a-InGaZnO4, O atom (bonded to 2 Ga and 1 Zn; 2.91 Å from the defect) at interstitial H (charge -1; as H on metal; nearest metals Ga at 1.6 Å, Ga at 2.6 Å, In at 2.7 Å, Zn at 2.9 Å and Ga at 3.0 Å)
functional: LAK on r2SCAN geometries
remark: such values missed their lab check; a learned potential made the glass; usually not the lowest form at this charge
¹⁷O NMR quadrupolar coupling parameter C_Q: 4.83 MHz